DFT results

the bimolecular surface reaction of MoF6 and SiH3 adsorbates to MoF5 and SiH3F adsorbates on the (110) face of molybdenum was studied in RPBE//rev-vdW-DF2 (remark: this method puts whole depositions too far uphill; an adsorbed state has a lower form, perhaps behind a barrier), where its reaction energy (each species adsorbed separately) equals -1.93 eV.
The reaction Si-O + H2S → Si-SH + H-O of one molecule with one Si-O bond in SiO2 with an amorphous structure (single typical site: bond length 1.62 Å, Si under attack with 4 O neighbors, departing O with 2 Si neighbors and a bond angle of 142°) was studied in PBE0-D3(BJ) on r²SCAN+rVV10 geometries (remark: the same calculation in r2SCAN+rVV10 missed its lab check on reaction energies; a learned potential made the glass), where its reaction energy (from the free gas and the empty glass, negative if favourable) equals 1.46 eV.